Calculated properties

SnAuU in #194; PBEsol+SOC; net moment 0.82 μB/atom
NiPt2Fe3 in #123, (101)-oriented surface, 10.3 Å film; vdW-DF-cx; net moment 1.72 μB/atom
CuCo5 in #187, (11-20)-oriented surface, 3.7 Å film; r2SCAN; net moment 1.64 μB/atom
AlCu3Ti2 in #65, (100)-oriented surface, 8.3 Å film; BEEF-vdW; net moment 0.32 μB/atom
PdCo2 in #189; HSEsol (remark: doubtful: the cells may be in different spin or electronic states, so their differences needn't come from the stated change); net moment 1.41 μB/atom
In3Gd2Yb in #164; AM05+U (remark: 4f moments left out); net moment 2.44 μB/atom
FePd5Cu6 in Immm, (001) surface, 5.7 Å film; GAM; net moment 0.32 μB/atom
RhCa2F8 in #12, (001)-oriented surface, 4.2 Å film; PBEsol; net moment 0.09 μB/atom
Ga2Fe6B in #189; r2SCAN; net moment 1.67 μB/atom
Ru2ScKO6 in #44, (100)-oriented surface, 11.3 Å film; BEEF-vdW; net moment 0.36 μB/atom
LaFeSn3 in I4mm, (100) surface, 7.0 Å film; PBEsol; net moment 0.37 μB/atom
WTi6O12 in #148, (10-11)-oriented surface, 11.3 Å film; r2SCAN (remark: doubtful); net moment 0.11 μB/atom
CoFeMn2, (11-20) slab, about 7 Å thick, with Ni for the outermost Mn; HSE06; net moment 2.54 μB/atom
Co2Ni3 in R-3m, (10-11) surface, 8.4 Å film; r2SCAN; net moment 1.22 μB/atom
VBaS3 in #20, (110)-oriented surface, 5.7 Å film; PBEsol; net moment 0.10 μB/atom
GaMnGe in #139, (001)-oriented surface, 11.5 Å film; HSE06; net moment 1.17 μB/atom
Al3TiZr4 in #69; r2SCAN; net moment 0.18 μB/atom
Ni5Fe3 in #65; r2SCAN; net moment 1.54 μB/atom
CoRh4 in #87; r2SCAN+rVV10; net moment 0.71 μB/atom
PdMnP in #129; PBEsol; net moment 0.61 μB/atom
AlNiPdRh in #216, (110)-oriented surface, 4.2 Å film; HSE12s; net moment 0.46 μB/atom
NpFe2Si2 in I4/mmm; LDA; net moment 0.54 μB/atom
Ru4VHf5 in #123, (110)-oriented surface, 9.1 Å film; HSE06; net moment 0.19 μB/atom
FeN2 in #58; rVV10; net moment 0.03 μB/atom
Co5AlNb2 in #21; r2SCAN; net moment 0.46 μB/atom
Mn2Zr2CGe2 in I4/mmm, (100) surface, 9.5 Å film; LDA; net moment 0.63 μB/atom
LaGdO2 in #166; rMS-RPBEl; net moment 1.71 μB/atom
FeGeO3 clinopyroxene in C2/c, (001) surface, 7.5 Å film; r2SCAN+rVV10; net moment 0.80 μB/atom
Fe2P in #62, (100)-oriented surface, 11.0 Å film; r2SCAN; net moment 1.14 μB/atom
WZrMn2O8 in #65, (010)-oriented surface, 3.5 Å film; HSEsol (remark: not the ground state); net moment 0.67 μB/atom
FeSrO6I in #149, (11-20)-oriented surface, 5.2 Å film; r2SCAN (remark: not the ground state; doubtful: two programs disagree under PBEsol); net moment 0.33 μB/atom
NiCo2Ru in #187; r2SCAN; net moment 1.17 μB/atom